Calculated properties

According to DFT (r2SCAN), W segregant at the O-terminated Ir(111)/SiO2(0001) coincidence interface (SiO2 as α-quartz) (1 solute per 0.83 nm², 13:4 surface unit cell match, twist angle 13.9°, SiO2 strain -0.4% and -0.4%) (remark: this method missed its lab check; an idealized interface, with no sites tried inside the SiO2; the partner has distorted; the fracture surfaces are metastable; the bare oxygen-rich face may have a lower form) has a Rice-Wang change in work of separation per solute atom, solute on the Ir fracture surface (negative if embrittling) of 0.92 eV and a W_sep(segregated) − W_sep(clean), solute on the Ir free surface of 0.18 J/m2.

According to r²SCAN (VASP), Sn_In at the (111) intrinsic stacking fault in InSb in F-43m, no. 216 (q = +1) (remark: not checked against measurements; uncertain by about 0.005 eV from the potential step across the fault) has a dopant segregation energy at the site closest to the fault plane, taken from the side of the polar fault with the lower dopant energy, negative values meaning segregation is favored of -0.003 eV.

At the DFT (r2SCAN) level, an In atom (bonded to 5 O; to 6 O without the defect; 2.72 Å from the defect) at an O vacancy (charge 0; the missing O was bonded to 2 In and 1 Ga; nearest metals Ga at 1.5 Å, In at 1.7 Å, In at 2.7 Å, Ga at 3.1 Å and Ga at 3.2 Å) in a-InGaO (In:Ga = 1:1) (remark: not checked against measurements; a learned potential made the glass; with the core hole its sign may differ) shows an initial-state ΔBE(In 1s) vs. the In mean in the defect-free film of 0.29 eV and a defect-induced initial-state shift in the In 1s binding energy of the same atom of 0.34 eV.

According to r²SCAN ΔSCF on r²SCAN+rVV10 geometries, a Cl atom (bonded to In; Cl-In 2.36 Å) of intact adsorbed InCl3 on amorphous Al2O3 bearing 7.2 OH groups per square nanometer (surface concentration Γ = 0.90 nm⁻²) (remark: its lab check passed, but had no case like this; one small patch, and a learned potential made the glass; the surface is metastable, as it has a lower form; a bond of the surface opens) has a Cl 2p3/2 BE (vs. E_vac of the adsorbate-free surface, one-point calibration to experiment) of 202.96 eV.

According to r²SCAN+rVV10, one Rh atom on free-standing pristine hexagonal bilayer SiO2 (where it lands) (remark: this method missed its lab check) has a perpendicular distance from the mid-plane of the sheet of 2.18 Å.

According to scalar-relativistic PBE0, an isolated system of one neutral nickel atom and one neutral indium atom (lowest state found, referenced to the free atoms) (remark: not checked against measurements) has an interatomic potential energy U(r) at r = 0.3 Å of 8594.2 eV, an interatomic potential energy U(r) at r = 0.35 Å of 5781.4 eV, an interatomic potential energy U(r) at r = 0.4 Å of 4024.5 eV, an interatomic potential energy U(r) at r = 0.45 Å of 2903.7 eV, an interatomic potential energy U(r) at r = 0.5 Å of 2091.4 eV and an interatomic potential energy U(r) at r = 0.6 Å of 1100.4 eV.

According to ωB97M-V//r²SCAN+rVV10 with a CCSD(T) cluster correction, the reaction Si-H* + SiMe3(OEt) → Si-SiMe3* + EtOH (ligand exchange on a hydrogen-ended surface) on Si(100)-(2×1), with one H on each dimer atom (1.18 nm² cell) (remark: not checked against measurements) has an activation energy with respect to the adsorbed reactant of 2.11 eV, a ΔETS with reactants at infinite separation as reference of 1.64 eV, a reverse activation energy from the adsorbed products of 1.39 eV and a ΔE‡_overall, largest rise from any state to a subsequent one, desorption step included of 2.11 eV.

At the transition-state theory with Eckart tunneling on ωB97M-V//ωB97X-D3(BJ) level, the bimolecular oxidative-addition reaction between RhCl(PF3)2(g) and H2(g) producing RhH2Cl(PF3)2(g) (remark: this method missed its lab check on rates; in ωB97M-V at 300 °C it's limited by collisions, so only an upper bound; overstated, as the saddle lies below the reactants; may be far slower at low pressure) shows a base-10 logarithm of the high-pressure-limit probability of reaction per collision at 100 °C of 0.0, a base-10 logarithm of the high-pressure-limit probability of reaction per collision at 200 °C of -0.1, a base-10 logarithm of the high-pressure-limit probability of reaction per collision at 300 °C of -0.3 and a base-10 logarithm of the high-pressure-limit probability of reaction per collision at 400 °C of -0.7.